First-principles data

Task: estimate the RPBE on r2SCAN geometries result for an extra Sn atom in amorphous Ru72B28 (relaxed from the largest voids, mean over sites) (remark: not checked against measurements; a learned potential made the glass; other atoms move most in some hops).
Answer: saddle-point solution energy of the lowest-barrier hop vs. bulk Sn 3.01 eV

Q: What does r²SCAN give for an excess Si atom in non-crystalline Ru50Zr50 (largest interstitial voids as initial sites, relaxed, arithmetic mean over sites) (remark: not checked against measurements; a learned potential made the glass; some hops don't start from their lowest state)?
A: The saddle-point solution energy of the lowest-barrier hop vs. bulk Si is -0.08 eV.

Task: estimate the r²SCAN result for an extra Zr atom in amorphous Ru50Zr50 (relaxed from the largest voids, mean over sites) (remark: not checked against measurements; a learned potential made the glass; other atoms move most in some hops).
Answer: saddle-point solution energy of the lowest-barrier hop vs. bulk Zr 1.21 eV

Q: What does PBEsol on r2SCAN geometries give for an excess Hf atom in non-crystalline TiN (largest interstitial voids as initial sites, relaxed, arithmetic mean over sites) (remark: the same calculation in r2SCAN missed its lab check; a learned potential made the glass; an estimate, as the glass settled further at some sites; single hops understate the barrier to diffusion)?
A: The saddle-point solution energy of the lowest-barrier hop vs. bulk Hf is 0.16 eV.

Task: estimate the PBEsol on r2SCAN geometries result for an excess Al atom in non-crystalline MoN (largest interstitial voids as initial sites, relaxed, arithmetic mean over sites) (remark: the same calculation in r2SCAN missed its lab check; a learned potential made the glass; other atoms move most in some hops; single hops understate the barrier to diffusion).
Answer: saddle-point solution energy of the lowest-barrier hop vs. bulk Al 0.43 eV

Task: estimate the PBEsol on r2SCAN geometries result for an excess Ga atom in non-crystalline Ta4N5 (largest interstitial voids as initial sites, relaxed, arithmetic mean over sites) (remark: the same calculation in r2SCAN missed its lab check; a learned potential made the glass; an estimate, as the glass settled further at some sites; some hops end in hardly any well; other atoms move most in some hops; some hops don't start from their lowest state; single hops understate the barrier to diffusion).
Answer: saddle-point solution energy of the lowest-barrier hop vs. bulk Ga 2.02 eV